First-principles data

Within LDA, AgAl [R-3m, no. 166] (+1.2% biaxial strain parallel to (0001)) is found to have a density of states within about 0.2 eV of the Fermi level of 0.326 states/eV per atom, a mean Fermi velocity of 10.38 10⁵ m/s, an energy relative to the unstrained cell of 2.578 meV/atom and a mean in-plane stress, positive in tension of 2.212 GPa.